N12 gives Sr2LaIr6Si6 [Fmmm] (remark: doubtful: it includes the strain energy of another functional's geometry) an energy of mixing from SrIr2Si2 and LaIr2Si2 in the I4/mmm structure of -2.002 meV/atom.